Computed values

formula  theory  remark  nearest-neighbor Mo distance at the lowest-energy site [Å]  adatom height at the lowest-energy site, relative to the outermost atom of the clean surface [Å]  Bader partial charge at the energetically preferred site [e]  abs(μ_spin) on the adatom (Hirshfeld, lowest site) [Bohr magnetons]
single ruthenium adatom on Mo(110) whose surface layer is a quarter Ir  r2SCAN+rVV10  the added element's arrangement is assumed  2.33  1.74  -0.42  0.00